Computed values

- In$_{2}$GaBP$_{4}$ [Pm], neutral missing phosphorus atom ($\mathrm{v_{P}}$) (site 4 of 4), simulation box of 32 atoms: r2SCAN average nearest-neighbor outward relaxation at the defect site 0.287 Å, largest displacement of a host atom 0.698 Å
- CaYAsS [R3m]: HISS atomic volume 24.2 Å³ per atom
- Ir3Ni [P4/mmm], (110) surface, 3.8 Å film: r2SCAN surface energy σ 3.05 J/m2
- Fe$_{4}$Pd$_{3}$Ni [I4/mmm]: HSE06 DOS near E$_{F}$ (about ±0.4 eV) 0.421 states/eV per atom, spin polarization P close to the Fermi level -51.42 %, largest local spin magnetic moment μ$_{spin}$ 3.357 Bohr magnetons